First-principles data

Crystal; System; Theory; Remark; Initial-state O 1s binding-energy shift (relative to its element's mean in the defect-free film) [eV]; Initial-state O 1s binding-energy shift (relative to the same atom without the defect) [eV]
low-density amorphous InGaZnO4 (4.75 g/cm³); "O atom (bonded to 2 In and 1 Ga; 2.68 Å from the defect) at interstitial H (charge -1; as H on metal; nearest metals Zn at 1.7 Å, In at 1.8 Å, Zn at 2.9 Å, In at 3.2 Å and Ga at 3.3 Å)"; r²SCAN; "not checked against measurements; a learned potential made the glass; usually not the lowest form at this charge; without the cell's charged background, about 0.2 eV higher per unit of positive charge; with the core hole its sign may differ"; -0.22; -0.41